r²SCAN+U, scaled to measurement predicts that Ca3CdTa4O14 (space group R-3m) has an energy of Mn²⁺'s emission from r2SCAN+U of 2.49 eV. HSE06 hybrid DFT predicts that ordered Ba1.5Sr1.5Mn2CrO9 (space group P321) has a calculated least direct gap of 0.57 eV. r²SCAN+rVV10 predicts that Mg3Al2As4 (space group P-3m1) has a bulk modulus of 60 GPa. HSE06 hybrid DFT predicts that C4H2BN (space group R3m) has a calculated band gap of 3.80 eV. rev-vdW-DF2 gives SrH2S4 (space group P2_1) a volume of 18.7 Å³/atom. r2SCAN meta-GGA predicts that Zn3CoSe4 (space group I-42m) has a density of 5.28 g/cm³, an energy above competing phases of 9 meV/atom and a cohesive energy of 3.11 eV/atom. r2SCAN meta-GGA gives Ni2Ir (space group Immm) a largest atomic moment of 0.86 μB, a magnetisation of 0.79 T, a size of the spin polarisation at Fermi level of 24 % and a lead of parallel spins over the best other order of 55 meV per magnetic atom. r²SCAN+rVV10 gives ordered Na1.5Li1.5Sb (space group P-4m2) a volume of 21.1 Å³/atom. r2SCAN meta-GGA predicts that MgHfN2 (space group I4_1/amd) has a bulk modulus of 206 GPa. r²SCAN+rVV10 gives a (11-2) slab of Na8Ta2WSe12 (space group Cc) a surface energy of 0.30 J/m2. r²SCAN+rVV10 gives Sn3Te2Se (space group P-3m1) a formation energy of -0.33 eV/atom. r2SCAN meta-GGA predicts that the (3-2-12) surface of Cu3HfTa3O12 (space group R-3) (remark: perhaps lowered by a distortion) has a surface energy of 0.28 J/m2. r2SCAN meta-GGA gives BaCu2O4 (space group P2/m) a net magnetic moment of 0.00 μB/atom. HSE06 hybrid DFT predicts that ZnInAsTe (space group Cc) has a calculated band gap of 1.24 eV. r2SCAN meta-GGA gives Mg2Cu (space group I4/mcm) a net magnetic moment of 0.00 μB/atom. r2SCAN meta-GGA predicts that CuMg4O5 (space group I4/mmm) (remark: the magnetic order is undecided) has a largest atomic moment of 0.65 μB, a magnetisation of 0.13 T, a size of the spin polarisation at Fermi level of 100 % and a lead of parallel spins over the best other order of 0.0 meV per magnetic atom.